compound & space group & case & theory & remark & result \\
\hline
the gas-phase ion-pair formation e⁻ + Ti(OMe)4(OMe2) → Ti(OMe)3(OMe2)⁺ + OCH3⁻ + e⁻ & - & - & PBE0-D3(BJ)//ωB97X-D3(BJ) & not checked against measurements & minimum energy thermochemically required for the reaction at 0 K 7.26 eV \\
thermal ALD of TiAl on Al-terminated γ-TiAl(110) from Ti(CH3CH(CH3)O)4, then Al(C2H5)3 & - & doses: 10 Pa for 2 s then 100 Pa for 10 s, with 5 s purges & a mean-field microkinetic model on r²SCAN+rVV10//rev-vdW-DF2 (worse than guessing on published processes) & this model missed its lab check; the model has no sink for the precursor's carbon, so any that stays limits growth; saturation is unsure, as dense layers rebuild the surface; the slab's lower magnetic state isn't used; no growth of TiAl, with solid TiC favoured; that may be false, as this functional puts deposition too far uphill & net Ti GPC at 200 °C 0.0051 atoms/nm² \\
α-cristobalite SiO$_{2}$(101) with 4.9 Q³ silanols/nm² & - & W atom (in F4W; bonded to 4 F, and to 2 O of the surface) of the adsorbed product of the step O-H* + O-WF5* → (O)2WF4* + HF (earlier: WF6 binds at O-H and loses F as HF), coverage 0.61 per nm² & r²SCAN on r²SCAN+rVV10 geometries & the product may have lower forms & Bader atomic charge q(W) in the electronic ground state 3.34 e \\
β-Si$_{3}$N$_{4}$(0001) functionalized with NH$_{2}$ at 6.0/nm² and NH at 6.0/nm² & - & band of the Si-N stretch of NH2 bonded to Ru and Si (mixed with the motion of the slab's own bonds; one mode per cell) at the reacting site after the step Ru(dmbd)(CO)3 → Ru(dmbd)(CO)2* + CO (dmbd = 2,3-dimethylbutadiene), 1.5 nm² cell & rev-vdW-DF2 & not checked against measurements; the product may have lower forms & I$_{IR}$ per cell (E ⊥ surface) 40 km/mol \\
Sn–N bond cleavage in Sn(OH)$_{3}$-NHSn(OH)$_{3}$ (a cluster model of an oxidized tin nitride surface) by H$_{3}$PO$_{4}$ in aqueous solution & - & 3 further explicit waters, etchant at 1 mol/L, a path on which the metal first binds the new group & PBE0-D3(BJ)/SMD//B3LYP-D4 & this method missed its lab check; the change with temperature is unreliable; rough, as its top isn't a saddle; the metal has fewer neighbors than in many solids, so may react far more easily than its film; the metal may hold too few waters; ωB97M-V's barriers on metals are below measured ones; forms with a further bridge, which can be much lower, were left out & log10 of the reaction rate per bond in 1/s from the Eyring equation at 80 °C with 1 M etchant 3.4; log10 of the reaction rate per bond in 1/s from the Eyring equation at 160 °C with 1 M etchant 5.2 \\
NbSi2 & P6222 & Fe on Nb's site, rich limits set by the pure elements or spontaneous vacancies, ignoring other compounds & DFT-r2SCAN & not checked against measurements & dissolution energy of Fe from bulk Fe (Nb-rich) 2.41 eV; dissolution energy of Fe from bulk Fe (Si-rich) 0.80 eV \\
short-circuited ZrB$_{2}$/wz-Zn$_{0.67}$Mg$_{0.33}$O/ZrB$_{2}$ heterostructure (Zr-terminated electrodes, all layers (0001)-oriented) & - & 8 cation planes thick, ordered alloy with zigzag chains of the rarer cation, AlB2-type ZrB2 strained to fit the film, single domain & LDA on r²SCAN+rVV10 geometries & not checked against measurements; an interface reacted; sensitive to the k-mesh; carriers spilled into the film in r2SCAN+rVV10, so barriers and fields reflect a pinned band edge, not the interface & normal component of the electric field within the film (negative if directed against the polarisation) 4.1 MV/cm \\
Al diffusion along the Mo(110)/β-Si$_{3}$N$_{4}$(0001) coincidence interface & - & matched at 15:2 surface cells, rotated by 19.5°, Si3N4 strained by 3.6% and 1.5% & DFT-PBEsol & the same calculation in r2SCAN missed its lab check; an idealized interface & solute segregation energy from the preferred site in bulk molybdenum (negative for binding) -0.28 eV \\
Al(hfac)Cl2 adsorbed on Al/Cu-terminated η2-CuAl(001) (axes b < c < a) & - & hfac: hexafluoroacetylacetonate & rev-vdW-DF2 & - & change in zero-point vibrational energy (ZPVE) upon adsorption -0.05 eV; q$_{Bader}$(ads) -2.14 e; ΔΦ$_{ads}$ at an area of 1.48 nm² per adsorbate 0.97 eV; top harmonic vibrational frequency of the adsorbed species 3106 1/cm \\
AlEt3 adsorbed on a free monolayer of WS2 & - & coverage 0.72 per nm², intact & ωB97M-V//r²SCAN+rVV10 & not checked against measurements; counts from the monomer, though the vapour can be largely dimers & adsorption energy (negative if bound) -0.90 eV \\
zincblende GaSb & F$\bar{4}$3m, #216 & $\mathrm{H_{i}}$-$\mathrm{H_{i}}$, charge 0, C1 but nearly Cs symmetry, atom: the other of the defect's two H, with 1 H as neighbours & DFT-r2SCAN & - & largest principal self-force constant with all other atoms frozen 32.1 eV/Å²; self-force constant along the middle principal axis with the rest of the lattice frozen 0.79 eV/Å²; self-force constant along the softest principal axis with the rest of the lattice frozen 0.58 eV/Å²; harmonic zero-point energy difference (H minus D) 52 meV \\
HfZrO4 & Pc & La on Hf's site next to Si on Hf's site, polar orthorhombic phase, Hf and Zr in alternate (001) planes, charge 0, spin 1/2, about C1 symmetry, nucleus: La with 8 O at 2.32 to 2.91 Å, part of the defect, 4.56 Å from the atom with the most spin & DD-PBE0 on HSE06 geometries & a lower, rearranged state exists; the isotropic part lacks core polarization & isotropic HFCC for lanthanum-139 29.3 MHz; lanthanum-139 axial hyperfine parameter b (with A∥ = a + 2b) 9.15 MHz \\